formula; case; theory; result
Cl-covered Si(001)-2×1; neutral Bi atom on Si's site, 2.36 nm² slab cell; r²SCAN+rVV10; "mean Bi–host bond length with Bi in the top atomic layer 2.76 Å; mean Bi–host bond distance with Bi in the 2nd atomic layer 2.70 Å; mean length of the Bi atom's bonds to the host (in the third atomic layer (between the dimer rows)) 2.66 Å; mean length of the Bi atom's bonds to the host (in the third atomic layer (under a dimer row)) 2.65 Å; mean length of the Bi atom's bonds to the host (in the fourth atomic layer (between the dimer rows)) 2.66 Å; mean length of the Bi atom's bonds to the host (in the fourth atomic layer (under a dimer row)) 2.62 Å"
clean Si(001)-2×1, with its top layer of Ge; reaction Bi (adatom) + Ge (top layer) → Bi (top layer) + Ge (adatom) (incorporation of an adatom), 2.36 nm² cell; r²SCAN+rVV10; "mean length of the Bi atom's bonds to the host (as an adatom) 2.74 Å; mean length of the Bi atom's bonds to the host (in the top layer) 2.72 Å"